At the the study of adsorption in the RPA (on RPBE's orbitals and r²SCAN's structures) level, BeGeSb$_{2}$(110) surface in I$\bar{4}$2d (sites: 1) shows a RPA adsorption energy of S of -0.65 eV.
According to r²SCAN+U, Ge$_{3}$Mn$_{2}$O$_{8}$(100) surface in C2/m has a surface energy per unit area of 0.84 J/m^2.
According to r²SCAN+rVV10, S$_{3}$Tl$_{2}$Zr(100) surface in P2$_{1}$/m has a surface energy per unit area of 0.28 J/m^2.
At the r²SCAN level, the (121) surface of MgBe15Sn16P32 in P-4 (remark: may be polar) shows a surface energy per unit area of 1.05 J/m^2.
According to r²SCAN+rVV10, Tl2PbS2 in P-3m1 has a volume of 28.7 Å³/atom.
According to r²SCAN+rVV10, stannite Cu$_{2}$SiTe$_{4}$Zn(001) surface in I$\bar{4}$2m has a ΔE$_{ads}$(H$_{2}$O) with the XC functional of this run of -0.46 eV.
At the r²SCAN+rVV10 level, CsSnSbTe3 in P3m1 shows a shear modulus of 19 GPa and a Young's modulus of elasticity of 48 GPa.
According to r²SCAN+U, CaO$_{5}$V$_{3}$ in P2$_{1}$/m has a density of 4.77 g/cm³ and an energy above the lowest-energy combination of other phases of 16 meV/atom.
At the r²SCAN+U with the RPA's correction level, a neutral missing O atom (v$_{\mathrm{O}}$) in pyrophanite (manganese(II) titanate) shows an oxygen vacancy energy E$_{vac}$ with the random-phase approximation (RPA) correction of 5.91 eV.
According to G0W0 with spin-orbit coupling, HfMgN$_{2}$ in R$\bar{3}$m has a calculated bandgap of 2.33 eV.
According to r²SCAN, interstitial Co in Cu7Ag in Pmmm has a volume change on inserting one Co atom of 23.6 Å^3 and a Co-induced change in net cell magnetic moment (one atom added) of 1.92 μB.
At the r²SCAN level, AlNb$_{5}$Sn$_{2}$ in I4/mcm shows a shear modulus of 82 GPa and a Young's modulus of elasticity of 211 GPa.
At the RPBE level, Co$_{5}$GaMn$_{6}$(001) surface in Cmmm (slab: large) shows a RPBE adsorption energy of H of -0.41 eV, a RPBE adsorption energy of N of -1.26 eV and a RPBE adsorption energy of H relative to that of N of 0.848 eV.
According to r²SCAN+U, scaled to measurement, BF$_{5}$Zn in C2/c has a Mn²⁺ emission energy (r2SCAN+U) of 2.13 eV.
According to r²SCAN, against HSE06's band edges, Na on Zn's site in MgZnSi2As4 in I-4 has an acceptor ionisation energy (E$_{A}$ − E$_{V}$) of 0.21 eV, an energy separation between the deepest defect level and the nearest band edge of 0.21 eV and a defect emission peak energy of 1.31 eV.
According to HSE06, BaSr7Mn4Ge8O4S24 in Cm has a calculated bandgap of 3.42 eV.